Computed values

crystal; system; method; average mercury–chlorine bond length [Å]; nearest Cl–Cl distance between neighbouring molecules [Å]; shortest intermolecular mercury–chlorine contact distance [Å]
HgCl2 in solid form; Pnma molecular crystal, 4 f.u. per primitive cell; rev-vdW-DF2; 2.329; 3.25; 3.35